NbWS₃Te (P3m1, #156), neutral Cu interstitial (Cuᵢ), 24-atom cell; DFT-LDA; net spin moment of the cell: 0.001 μB; largest spin moment on one atom: 0.000 μB